First-principles data

At the DFT-r2SCAN level, Ar interstitial at the perfect screw dislocation in Si [Fd-3m] (Burgers vector 1/2⟨110⟩, line along ⟨110⟩, core structure: glide set, reconstructed with a double period, one defect per 15.4 Å of line) (remark: this method missed its lab check; the core shifts or is rebuilt, so it depends on the defects' spacing) shows a binding energy to the dislocation (positive if they attract, Fermi level 0.21 eV above the valence band) of 5.41 eV and a binding energy to the dislocation (positive if they attract, Fermi level 0.57 eV above the valence band) of 5.41 eV.

According to DFT-r2SCAN, F_i at the P-terminated core of the 30° Shockley partial in InP [F-43m] (Burgers vector 1/6⟨112⟩, line along ⟨110⟩, glide plane (111), core structure: glide set, with its core atoms paired along the line, one defect per 16.7 Å of line) (remark: this method missed its lab check in Si; includes the potential of a charged line, which depends on the cell) has a binding energy to the dislocation (positive if they attract, Fermi level 0.49 eV above the valence band) of 0.77 eV and a binding energy to the dislocation (positive if they attract, Fermi level 0.99 eV above the valence band) of 0.77 eV.

According to DFT-r2SCAN, Si_Ga substitutional defect in the Ga core of a 60° full dislocation in GaAs [F-43m] (Burgers vector 1/2⟨110⟩, line along ⟨110⟩, glide plane (111), core structure: glide set, with a 5/7 ring and a single period, one defect per 16.0 Å of line) (remark: this method missed its lab check in Si; includes the potential of a charged line, which depends on the cell) has a binding energy to the dislocation (positive if they attract, Fermi level 0.16 eV above the valence band) of 0.40 eV and a binding energy to the dislocation (positive if they attract, Fermi level 0.72 eV above the valence band) of 0.96 eV.

According to DFT-r2SCAN, Si_Sb at the Sb core of the 30° Shockley partial dislocation in GaSb [F-43m] (Burgers vector 1/6⟨112⟩, line along ⟨110⟩, glide plane (111), core structure: glide set, with its core atoms paired along the line, one defect per 17.3 Å of line) (remark: this method missed its lab check in Si; includes the potential of a charged line, which depends on the cell) has a binding energy to the dislocation (positive if they attract, charge -1) of 0.22 eV.

At the DFT-PBEsol level, Fe solute substituting for Nb at the edge dislocation with Burgers vector 1/2⟨111⟩ in Nb [Im-3m] (Burgers vector b = 1/2⟨111⟩, ξ = ⟨112⟩, glide on (110), linear defect density of 1 per 8.0 Å) (remark: the same calculation in r2SCAN missed its lab check in other metals) shows a binding energy to the dislocation (positive if they attract) of 0.70 eV.

At the HSE06 on r2SCAN geometries level, As on Si's site at the C core of the basal 90° Shockley partial in SiC [P63mc] (4H polytype, Burgers vector 1/3⟨1-100⟩, line along ⟨11-20⟩, glide plane (0001), core structure: glide set, with the single-period reconstruction, one defect per 12.3 Å of line) (remark: the same calculation in r2SCAN missed its lab check in Si; the clean core has a lower form, which was corrected for) shows a binding energy to the dislocation (positive if they attract, Fermi level 0.51 eV above the valence band) of 0.25 eV and a binding energy to the dislocation (positive if they attract, Fermi level 2.61 eV above the valence band) of 0.77 eV.

According to RPBE on PBEsol geometries, substitutional P on the Ta site at the 1/2⟨111⟩ 71° mixed dislocation in Ta [Im-3m] (Burgers vector b = 1/2⟨111⟩, ξ = ⟨111⟩, glide on (110), linear defect density of 1 per 8.5 Å) (remark: the same calculation in r2SCAN missed its lab check) has a binding energy to the dislocation (positive if they attract) of 1.62 eV.

According to RPBE on PBEsol geometries, S on an interstitial site at the 90° (edge) 1/2⟨110⟩ dislocation in Al [Fm-3m] (Burgers vector b = 1/2⟨110⟩, ξ = ⟨112⟩, glide on (111), linear defect density of 1 per 9.8 Å) (remark: the same calculation in r2SCAN missed its lab check) has a binding energy to the dislocation (positive if they attract) of 1.72 eV.

At the DFT-r2SCAN level, V_N at the perfect basal screw dislocation in AlN [P63mc] (Burgers vector 1/3⟨11-20⟩, line along ⟨11-20⟩, core structure: shuffle set, in the middle of a six-membered ring, one defect per 12.4 Å of line) (remark: this method missed its lab check in Si) shows a binding energy to the dislocation (positive if they attract, charge +1) of 1.28 eV, a binding energy to the dislocation (positive if they attract, charge +3) of 2.75 eV, a binding energy to the dislocation (positive if they attract, charge +2) of 1.83 eV, a binding energy to the dislocation (positive if they attract, charge 0) of 2.05 eV, a binding energy to the dislocation (positive if they attract, charge -1) of 3.08 eV and a binding energy to the dislocation (positive if they attract, charge -2) of 3.23 eV.

At the DFT-r2SCAN level, B on Ge's site at the 90° Shockley partial in Ge [Fd-3m] (Burgers vector 1/6⟨112⟩, line along ⟨110⟩, glide plane (111), core structure: glide set, with the single-period reconstruction, one defect per 16.1 Å of line) (remark: this method missed its lab check in Si) shows a binding energy to the dislocation (positive if they attract, charge -1) of 0.40 eV.

At the HSE06 on r2SCAN geometries level, Si_B at the As core of the 30° Shockley partial dislocation in BAs [F-43m] (Burgers vector 1/6⟨112⟩, line along ⟨110⟩, glide plane (111), core structure: glide set, with its core atoms paired along the line, one defect per 13.5 Å of line) (remark: the same calculation in r2SCAN missed its lab check in Si; includes the potential of a charged line, which depends on the cell) shows a binding energy to the dislocation (positive if they attract, Fermi level 0.12 eV above the valence band) of 0.37 eV and a binding energy to the dislocation (positive if they attract, Fermi level 1.16 eV above the valence band) of 1.25 eV.

At the DFT-r2SCAN level, Zn on Al's site at the Al core of the 90° Shockley partial in AlAs [F-43m] (Burgers vector 1/6⟨112⟩, line along ⟨110⟩, glide plane (111), core structure: glide set, with the double-period reconstruction, one defect per 16.1 Å of line) (remark: this method missed its lab check in Si; includes the potential of a charged line, which depends on the cell) shows a binding energy to the dislocation (positive if they attract, Fermi level at mid-gap, charge +1 at the core and -1 in the bulk) of 0.69 eV and a binding energy to the dislocation (positive if they attract, charge -1) of -0.12 eV.

According to RPBE on PBEsol geometries, Au solute substituting for Pt at the edge dislocation with Burgers vector 1/2⟨110⟩ in Pt [Fm-3m] (Burgers vector b = 1/2⟨110⟩, ξ = ⟨112⟩, glide on (111), linear defect density of 1 per 9.6 Å) (remark: the same calculation in r2SCAN missed its lab check in other metals) has a binding energy to the dislocation (positive if they attract) of 0.29 eV.

According to HSE06 on r2SCAN geometries, Si on C's site at the perfect 60° dislocation in C [Fd-3m] (Burgers vector 1/2⟨110⟩, line along ⟨110⟩, glide plane (111), core structure: glide set, with a 5/7 ring and its core atoms paired along the line, one defect per 10.1 Å of line) (remark: the same calculation in r2SCAN missed its lab check in Si) has a binding energy to the dislocation (positive if they attract, charge 0) of 4.06 eV.

At the dielectric-dependent r2SCAN hybrid on r2SCAN geometries level, Cu_i at the Sb-terminated core of the 30° Shockley partial in AlSb [F-43m] (Burgers vector 1/6⟨112⟩, line along ⟨110⟩, glide plane (111), core structure: glide set, with its core atoms paired along the line, one defect per 17.5 Å of line) (remark: the same calculation in r2SCAN missed its lab check in Si; the clean core has a lower form, which was corrected for; includes the potential of a charged line, which depends on the cell) shows a binding energy to the dislocation (positive if they attract, Fermi level at mid-gap, charge -1 at the core and +1 in the bulk) of 1.32 eV.